First-principles data

Sn3S2Se4 [C2/m], C2/m order with 33% unlike pairs; PET-OMat-S+D3(BJ) (machine-learned potential); ΔE relative to the C2/m ordered structure (56% unlike pairs): -1.420 meV atom⁻¹
BiSbSeTe2 [C2/m], C2/m order with 67% unlike pairs; r²SCAN+rVV10 (remark: doubtful: it includes the strain energy of another functional's geometry); ΔE relative to the C2/m ordered structure (56% unlike pairs): 0.429 meV atom⁻¹
monoclinic BiSbTe3 [Cm]; PBE+D3(BJ); ΔE relative to the C2/m ordered structure (56% unlike pairs): 1.329 meV atom⁻¹